When Zr2TiN2 (No. 12) is calculated with PET-OMAD-S (machine-learned potential) (remark: without LO-TO splitting), the highest Γ-point phonon frequency is 592 cm⁻¹. When CoPd5 (No. 65) is calculated with r²SCAN (remark: without LO-TO splitting), the highest Γ-point phonon frequency is 220 cm⁻¹. When Co4ZnGa3 (No. 123) is calculated with r²SCAN (remark: without LO-TO splitting), the highest Γ-point phonon frequency is 278 cm⁻¹. We ran PET-OMAD-S (machine-learned potential) on Y2Sc2AlN5 (No. 12) (remark: without LO-TO splitting) and found that its highest Γ-point phonon frequency is 622 cm⁻¹.